With LAK on r²SCAN geometries, we obtain for an H atom (neighbours Zn at 1.56 Å (which has 3 O); nearest O at 2.75 and 2.85 Å) at interstitial H (charge -1; as H on metal; nearest metals Zn at 1.6 Å, Zn at 2.7 Å, Zn at 2.8 Å, Zn at 3.0 Å and Zn at 3.2 Å) in amorphous Ga-Zn-O with Ga:Zn = 1:5 (remark: such values missed their lab check, which had only other elements; a learned potential made the glass; usually not the lowest form at this charge; includes a lasting rearrangement of the glass) a quadrupole coupling C_Q of ²H of 0.069 MHz and a field-gradient asymmetry η of 0.03.
Calculations on an H atom (neighbours In at 1.83 Å (which has 4 O), In at 2.20 Å (5 O); nearest O at 2.83 and 2.92 Å) at an O vacancy holding one H (charge +1; as H on metal; the missing O was bonded to 3 In; nearest metals In at 2.1 Å, In at 2.3 Å, In at 3.1 Å, In at 3.7 Å and In at 3.9 Å) in amorphous In2O3 with LAK on r²SCAN geometries (remark: such values missed their lab check, which had only other elements; a learned potential made the glass; includes a lasting rearrangement of the glass) yield a quadrupole coupling C_Q of ²H of 0.042 MHz and a field-gradient asymmetry η of 0.51.
Calculations on an H atom (neighbours Zn at 1.60 Å (which has 3 O), Ga at 1.97 Å (4 O), Zn at 2.24 Å (4 O); nearest O at 2.25 and 2.48 Å) at interstitial H (charge -1; as H on metal; nearest metals Zn at 1.6 Å, Ga at 2.0 Å, Zn at 2.2 Å, Zn at 2.8 Å and Ga at 2.9 Å) in a-InGaZnO4 model prepared by cooling at 3 K/ps with HSE06 on r²SCAN geometries (remark: such values missed their lab check, which had only other elements; a learned potential made the glass; usually not the lowest form at this charge) yield a quadrupole coupling C_Q of ²H of 0.074 MHz and a field-gradient asymmetry η of 0.19.
Calculations on an H atom (of a hydroxyl; nearest O at 0.976 and 1.93 Å; its O has In at 2.07 Å (which has 5 O), Zn at 2.15 Å (4 O)) at an O vacancy holding two H (charge +2; as one H on metal and a hydroxyl; the missing O was bonded to 2 In and 2 Zn; nearest metals Zn at 1.9 Å, In at 2.2 Å, In at 2.2 Å, Zn at 2.6 Å and Zn at 3.5 Å) in amorphous In-Ga-Zn oxide (In:Ga:Zn = 2:1:1) with r2SCAN (remark: such values missed their lab check, which had only other elements; a learned potential made the glass) yield a quadrupole coupling C_Q of ²H of 0.260 MHz and a field-gradient asymmetry η of 0.07.
With LAK on r²SCAN geometries, we obtain for an H atom (of a hydroxyl; nearest O at 1.002 and 1.61 Å; its O has In at 2.14 Å (which has 5 O), In at 2.21 Å (5 O), In at 2.54 Å (6 O)) at interstitial H (charge -1; as a hydroxyl; nearest metals In at 2.4 Å, In at 2.5 Å, In at 2.6 Å, Ga at 2.9 Å and In at 2.9 Å) in amorphous In-Ga-O with In:Ga = 3:1 (remark: such values missed their lab check, which had only other elements; a learned potential made the glass; it may ionize in a larger cell; metals trap two of the electrons, and in HSE06 such forms are almost never as stable as charge +1) a quadrupole coupling C_Q of ²H of 0.180 MHz and a field-gradient asymmetry η of 0.11.
With LAK on r²SCAN geometries, we obtain for an H atom (neighbours Zn at 1.67 Å (which has 4 O), In at 1.90 Å (5 O); nearest O at 2.37 and 2.50 Å) at interstitial H (charge -1; as H on metal; nearest metals Zn at 1.7 Å, In at 1.9 Å, Zn at 2.3 Å, Zn at 2.9 Å and Ga at 3.1 Å) in amorphous 1:1:2 indium-gallium-zinc oxide (remark: such values missed their lab check, which had only other elements; a learned potential made the glass; usually not the lowest form at this charge; includes a lasting rearrangement of the glass) a quadrupole coupling C_Q of ²H of 0.081 MHz and a field-gradient asymmetry η of 0.12.
Calculations on an H atom (neighbours Ga at 1.53 Å (which has 3 O), In at 2.32 Å (5 O); nearest O at 2.09 and 2.52 Å) at interstitial H (charge -1; as H on metal; nearest metals Ga at 1.5 Å, In at 2.3 Å, Zn at 2.5 Å, Zn at 2.5 Å and Zn at 3.1 Å) in amorphous 1:1:4 indium-gallium-zinc oxide with r2SCAN (remark: such values missed their lab check, which had only other elements; a learned potential made the glass; usually not the lowest form at this charge; includes a lasting rearrangement of the glass) yield a quadrupole coupling C_Q of ²H of 0.082 MHz and a field-gradient asymmetry η of 0.15.
With HSE06 on r²SCAN geometries, we obtain for an H atom (of a hydroxyl; nearest O at 1.000 and 1.71 Å; its O has Ga at 1.85 Å (which has 4 O), In at 2.21 Å (6 O)) at interstitial H (charge +1; as a hydroxyl; nearest metals Ga at 2.4 Å, In at 2.6 Å, In at 2.9 Å, Zn at 3.0 Å and Ga at 3.1 Å) in amorphous In-Ga-Zn oxide (In:Ga:Zn = 2:3:1) (remark: such values missed their lab check, which had only other elements; a learned potential made the glass; includes a lasting rearrangement of the glass) a quadrupole coupling C_Q of ²H of 0.193 MHz and a field-gradient asymmetry η of 0.14.
With LAK on r²SCAN geometries, we obtain for an H atom (of a hydroxyl; nearest O at 0.970 and 2.42 Å; its O has In at 2.15 Å (which has 6 O), In at 2.16 Å (5 O), In at 2.64 Å (6 O)) at interstitial H (charge +1; as a hydroxyl; nearest metals In at 2.5 Å, In at 2.6 Å, In at 2.9 Å, In at 3.2 Å and Zn at 3.2 Å) in amorphous In-Zn-O with In:Zn = 1:1 (remark: such values missed their lab check, which had only other elements; a learned potential made the glass; includes a lasting rearrangement of the glass) a quadrupole coupling C_Q of ²H of 0.290 MHz and a field-gradient asymmetry η of 0.05.
With r2SCAN, we obtain for an H atom (of a hydroxyl; nearest O at 0.986 and 1.85 Å; its O has Zn at 1.98 Å (which has 4 O), Zn at 2.10 Å (5 O), Zn at 2.14 Å (5 O)) at interstitial H (charge -1; as a hydroxyl; nearest metals Zn at 2.3 Å, Zn at 2.6 Å, Zn at 2.6 Å, Zn at 2.6 Å and Zn at 2.7 Å) in amorphous In-Zn-O with In:Zn = 1:2 (remark: such values missed their lab check, which had only other elements; a learned potential made the glass; it may ionize in a larger cell; metals trap two of the electrons, and in HSE06 such forms are almost never as stable as charge +1) a quadrupole coupling C_Q of ²H of 0.233 MHz and a field-gradient asymmetry η of 0.03.
With r2SCAN, we obtain for an H atom (neighbours Ga at 1.83 Å (which has 4 O), In at 1.87 Å (4 O), Zn at 2.03 Å (4 O); nearest O at 2.40 and 2.62 Å) at an O vacancy holding one H (charge +1; as H on metal; the missing O was bonded to 1 In, 1 Ga and 2 Zn; nearest metals Ga at 1.8 Å, Zn at 2.0 Å, In at 2.1 Å, Zn at 2.7 Å and Zn at 3.0 Å) in amorphous In-Ga-Zn oxide (In:Ga:Zn = 5:1:6) (remark: such values missed their lab check, which had only other elements; a learned potential made the glass) a quadrupole coupling C_Q of ²H of 0.050 MHz and a field-gradient asymmetry η of 0.53.
Calculations on an H atom (of a hydroxyl; nearest O at 1.000 and 1.71 Å; its O has In at 2.14 Å (which has 5 O), In at 2.20 Å (6 O), In at 2.60 Å (5 O)) at an O vacancy holding two H (charge +2; as one H on metal and a hydroxyl; the missing O was bonded to 3 In and 1 Zn; nearest metals In at 2.1 Å, In at 2.1 Å, In at 2.6 Å, Zn at 2.7 Å and In at 3.6 Å) in amorphous 5:1:3 indium-gallium-zinc oxide with r2SCAN (remark: such values missed their lab check, which had only other elements; a learned potential made the glass; includes a lasting rearrangement of the glass) yield a quadrupole coupling C_Q of ²H of 0.196 MHz and a field-gradient asymmetry η of 0.01.
Calculations on an H atom (of a hydroxyl; nearest O at 0.982 and 1.74 Å; its O has Zn at 1.98 Å (which has 5 O), In at 2.15 Å (6 O)) at interstitial H (charge -1; as a hydroxyl; nearest metals Zn at 2.4 Å, In at 2.7 Å, In at 2.8 Å, Ga at 2.8 Å and Ga at 3.0 Å) in amorphous In-Ga-Zn oxide (In:Ga:Zn = 1:3:2) with HSE06 on r²SCAN geometries (remark: such values missed their lab check, which had only other elements; a learned potential made the glass; it may ionize in a larger cell; metals trap two of the electrons, and in HSE06 such forms are almost never as stable as charge +1) yield a quadrupole coupling C_Q of ²H of 0.236 MHz and a field-gradient asymmetry η of 0.04.
With HSE06 on r²SCAN geometries, we obtain for an H atom (neighbours Ga at 1.60 Å (which has 3 O), In at 1.97 Å (5 O); nearest O at 2.50 and 2.60 Å) at an O vacancy holding one H (charge +1; as H on metal; the missing O was bonded to 1 In and 2 Ga; nearest metals Ga at 1.8 Å, In at 2.0 Å, Ga at 2.7 Å, Ga at 3.0 Å and In at 3.2 Å) in amorphous In-Ga-O with In:Ga = 1:1 (remark: such values missed their lab check, which had only other elements; a learned potential made the glass) a quadrupole coupling C_Q of ²H of 0.079 MHz and a field-gradient asymmetry η of 0.27.
With r2SCAN, we obtain for an H atom (neighbours In at 1.86 Å (which has 5 O), In at 2.12 Å (5 O); nearest O at 2.46 and 2.62 Å) at interstitial H (charge -1; as H on metal; nearest metals In at 1.9 Å, In at 2.1 Å, In at 2.9 Å, In at 3.2 Å and In at 3.7 Å) in amorphous 3:1:1 indium-gallium-zinc oxide (remark: such values missed their lab check, which had only other elements; a learned potential made the glass; usually not the lowest form at this charge; includes a lasting rearrangement of the glass) a quadrupole coupling C_Q of ²H of 0.033 MHz and a field-gradient asymmetry η of 0.66.
Calculations on an H atom (neighbours In at 1.96 Å (which has 4 O), In at 2.26 Å (5 O), In at 2.35 Å (5 O); nearest O at 2.69 and 2.74 Å) at an O vacancy holding one H (charge +1; as H on metal; the missing O was bonded to 4 In; nearest metals In at 2.2 Å, In at 2.2 Å, In at 2.3 Å, In at 2.3 Å and In at 3.4 Å) in amorphous 10:1:1 indium-gallium-zinc oxide with r2SCAN (remark: such values missed their lab check, which had only other elements; a learned potential made the glass) yield a quadrupole coupling C_Q of ²H of 0.024 MHz and a field-gradient asymmetry η of 0.52.
With r2SCAN, we obtain for an H atom (neighbours In at 1.83 Å (which has 3 O), In at 2.02 Å (5 O); nearest O at 2.70 and 2.71 Å) at an O vacancy holding one H (charge -1; as H on metal; the missing O was bonded to 2 In and 2 Zn; nearest metals In at 2.1 Å, Zn at 2.2 Å, Zn at 2.3 Å, In at 2.4 Å and In at 2.8 Å) in amorphous 4:2:3 indium-gallium-zinc oxide (remark: such values missed their lab check, which had only other elements; a learned potential made the glass; it may ionize in a larger cell; metals trap two of the electrons, and in HSE06 such forms are almost never as stable as charge +1) a quadrupole coupling C_Q of ²H of 0.049 MHz and a field-gradient asymmetry η of 0.54.
Calculations on an H atom (of a hydroxyl; nearest O at 0.966 and 2.24 Å; its O has Zn at 2.03 Å (which has 5 O), In at 2.15 Å (5 O), In at 2.30 Å (6 O)) at an O vacancy holding two H (charge +2; as one H on metal and a hydroxyl; the missing O was bonded to 4 In and 1 Zn; nearest metals Zn at 2.0 Å, In at 2.3 Å, In at 2.6 Å, In at 2.7 Å and In at 2.8 Å) in amorphous In-Zn-O with In:Zn = 5:1 with HSE06 on r²SCAN geometries (remark: such values missed their lab check, which had only other elements; a learned potential made the glass) yield a quadrupole coupling C_Q of ²H of 0.300 MHz and a field-gradient asymmetry η of 0.01.
Calculations on an H atom (neighbours In at 1.88 Å (which has 5 O), In at 1.89 Å (4 O); nearest O at 2.45 and 2.60 Å) at an O vacancy holding one H (charge -1; as H on metal; the missing O was bonded to 3 In and 1 Ga; nearest metals Ga at 1.6 Å, In at 2.2 Å, In at 2.4 Å, In at 2.5 Å and Ga at 3.4 Å) in amorphous In-Ga-Zn oxide (In:Ga:Zn = 2:1:2) with r2SCAN (remark: such values missed their lab check, which had only other elements; a learned potential made the glass; the structure isn't a minimum in HSE06; it may ionize in a larger cell; metals trap two of the electrons, and in HSE06 such forms are almost never as stable as charge +1) yield a quadrupole coupling C_Q of ²H of 0.073 MHz and a field-gradient asymmetry η of 0.12.
Calculations on an H atom (of a hydroxyl; nearest O at 0.966 and 2.64 Å; its O has In at 2.17 Å (which has 6 O), In at 2.27 Å (5 O); H at 1.98 Å) at an O vacancy holding two H (charge +2; as one H on metal and a hydroxyl; the missing O was bonded to 2 In and 1 Ga; nearest metals Ga at 1.8 Å, In at 2.2 Å, In at 2.4 Å, Ga at 3.4 Å and Zn at 3.5 Å) in amorphous In-Ga-Zn oxide (In:Ga:Zn = 3:1:2) with HSE06 on r²SCAN geometries (remark: such values missed their lab check, which had only other elements; a learned potential made the glass) yield a quadrupole coupling C_Q of ²H of 0.306 MHz and a field-gradient asymmetry η of 0.03.
Calculations on an H atom (of a hydroxyl; nearest O at 0.981 and 1.87 Å; its O has Ga at 1.92 Å (which has 4 O), Ga at 1.99 Å (5 O)) at interstitial H (charge +1; as a hydroxyl; nearest metals Ga at 2.4 Å, Ga at 2.4 Å, Ga at 2.7 Å, Ga at 2.8 Å and Ga at 3.2 Å) in amorphous In-Ga-Zn oxide (In:Ga:Zn = 1:2:1) with HSE06 on r²SCAN geometries (remark: such values missed their lab check, which had only other elements; a learned potential made the glass; includes a lasting rearrangement of the glass) yield a quadrupole coupling C_Q of ²H of 0.244 MHz and a field-gradient asymmetry η of 0.10.
Calculations on an H atom (neighbours Ga at 1.60 Å (which has 4 O), Ga at 2.14 Å (5 O), Ga at 2.19 Å (4 O); nearest O at 2.54 and 2.56 Å; H at 2.15 Å) at an O vacancy holding two H (charge 0; as two H on metals; the missing O was bonded to 3 Ga; nearest metals Ga at 1.7 Å, Ga at 1.9 Å, Ga at 2.1 Å, Ga at 2.9 Å and Ga at 3.2 Å) in Ga2O3 in the amorphous phase with HSE06 on r²SCAN geometries (remark: such values missed their lab check, which had only other elements; a learned potential made the glass) yield a quadrupole coupling C_Q of ²H of 0.071 MHz and a field-gradient asymmetry η of 0.20.
Calculations on an H atom (neighbours Ga at 1.81 Å (which has 4 O), In at 1.95 Å (5 O); nearest O at 2.40 and 2.47 Å) at interstitial H (charge -1; as H on metal; nearest metals Ga at 1.8 Å, In at 2.0 Å, Zn at 2.4 Å, In at 2.5 Å and Ga at 2.8 Å) in amorphous 3:2:1 indium-gallium-zinc oxide with LAK on r²SCAN geometries (remark: such values missed their lab check, which had only other elements; a learned potential made the glass; usually not the lowest form at this charge; includes a lasting rearrangement of the glass) yield a quadrupole coupling C_Q of ²H of 0.060 MHz and a field-gradient asymmetry η of 0.12.
Calculations on an H atom (neighbours In at 2.00 Å (which has 5 O), In at 2.09 Å (4 O); nearest O at 2.56 and 2.57 Å) at interstitial H (charge -1; as H on metal; nearest metals In at 2.0 Å, In at 2.1 Å, Zn at 2.4 Å, Zn at 2.6 Å and Zn at 2.7 Å) in amorphous In-Zn-O with In:Zn = 1:3 with r2SCAN (remark: such values missed their lab check, which had only other elements; a learned potential made the glass; usually not the lowest form at this charge) yield a quadrupole coupling C_Q of ²H of 0.041 MHz and a field-gradient asymmetry η of 0.13.